DFT results

At the DFT (PBEsol) level, H6Hf3O4Pb (space group Fm-3m) (under an applied pressure of 12 GPa) shows a theoretical minimum vertical band gap of 1.628 eV. At the EAM (force field) level, FeNiPdPt (space group Pmmm) shows a K0 of 194 GPa. According to PET-OMAD-S (machine-learned potential), GeSi7 (space group Pmm2) (+1.5% shear strain between [100] and [010]) has an energy difference ΔE with respect to the unstrained lattice of 0.525 meV/atom and a shearing stress (τ) of 0.543 GPa. At the r2SCAN+rVV10 level, MoSe3TeW (space group Imm2) shows a theoretical energy gap of 0.85 eV.